Computed values

an orthorhombic BPd2(1 1 0) slab [Pnnm] was studied in RPBE, where its adsorption energy of OH by RPBE equals -0.41 eV.
Within RPBE, the (001) surface of Mn9Cu2Al5 [P4mm] (slab: large) is found to have an adsorption energy of OH by RPBE of -0.84 eV, an adsorption energy of NH2 by RPBE of -0.60 eV and an adsorption energy of OH less that of NH2 by RPBE of -0.24 eV.
Within RPBE, a cubic Ba4O19Rh6(1 0 0) slab [I23] (slab: large) is found to have an adsorption energy of OH by RPBE of 0.53 eV, an adsorption energy of OOH by RPBE of 3.87 eV and an adsorption energy of OH less that of OOH by RPBE of -3.33 eV.
The (0001) surface of Li3IrPt4 [P3m1] (slab: large) was studied in RPBE, where its adsorption energy of OH by RPBE equals 1.83 eV, its adsorption energy of OOH by RPBE equals 4.81 eV and its adsorption energy of OH less that of OOH by RPBE equals -2.98 eV.
Within RPBE, a tetragonal InMg14Pb(1 0 1) slab [P4/mmm] is found to have an adsorption energy of OH by RPBE of -1.53 eV, an adsorption energy of Cl by RPBE of -1.73 eV and an adsorption energy of Cl less that of OH by RPBE of -0.20 eV.
orthorhombic Au2Hg [Cmcm] (slab: large) was studied in RPBE (remark: relaxed again to a b axis 7% longer than its try's), where its adsorption energy of OH by RPBE equals 1.00 eV and its adsorption energy of OOH by RPBE equals 4.32 eV.
Within RPBE, a monoclinic Pd7Se2(0 1 2) slab [P21/c] is found to have an adsorption energy of OH by RPBE of 0.81 eV.
Within RPBE, the (100) surface of PdSbSe [P213] is found to have an adsorption energy of OH by RPBE of 0.36 eV.
an orthorhombic Cs7Pd12S16(0 0 1) slab [Pmm2] (slab: large) was studied in RPBE (remark: relaxed again to a c axis 10% longer than its try's), where its adsorption energy of OH by RPBE equals 1.42 eV, its adsorption energy of OOH by RPBE equals 4.48 eV and its adsorption energy of OH less that of OOH by RPBE equals -3.06 eV.
Within RPBE, a cubic Cd2O7Pt2(1 1 1) slab [Fd-3m] (slab: large) is found to have an adsorption energy of OH by RPBE of 0.24 eV, an adsorption energy of OOH by RPBE of 3.40 eV and an adsorption energy of OH less that of OOH by RPBE of -3.15 eV.
a tetragonal AuPd(1 1 2) slab [I41/amd] was studied in RPBE, where its adsorption energy of OH by RPBE equals 1.05 eV.
tetragonal CuMg2 [I4/mcm] (slab: large) was studied in RPBE, where its adsorption energy of OH by RPBE equals -1.45 eV.